DFT results

We ran ωB97M-V//ωB97X-D3(BJ) on the gas-phase dissociative electron attachment e⁻ + VH(vinyl)3 → VH(vinyl)2⁻ (rearranged) + C2H3 (remark: not checked against measurements; unsure, as CCSD(T) disagrees) and found that its thermochemical threshold energy at 0 K is 0.92 eV.

When the second intermediate in the aqueous cleavage of the Si-N bond of Si(OSi(OH)3)(OH)2-NHSiH3 (a cluster model of nitride with silica on it) by water (helped by NH3) (3 further explicit waters, etchant at 1 mol/L, associative path; at this point: adduct) is calculated with B3LYP-D4/C-PCM, the Si-N distance (bond to the leaving group) is 2.080 Å.